Simulation summary

crystal, space group, functional, remark, formation energy [eV per atom], experimental value
In3AlAs3Sb, R3m, PBEsol+SOC, doubtful: it includes the strain energy of another functional's geometry, -0.2, -
Ta2RuAl, Immm, MACE-MPA-0 (machine-learned potential), -, -0.3, -
alpha-ThSi2-type lanthanum disilicide, -, r²SCAN, -, -0.7, formation enthalpy -44.4 kcal/mol (298 K)
In4Al2NAs5, Pm, PET-OMat-S (machine-learned potential), -, -0.2, -
MoV, Pm-3m, PET-OMat-S (machine-learned potential), -, -0.1, -
CaV2O5, Pmmn, SOGGA, doubtful: it includes the strain energy of another functional's geometry, -2.6, -
CaLaCoGa, F-43m, HSE, not the ground state, -0.4, -
VNb5N6, R32, GGA-PBEsol, -, -1.3, -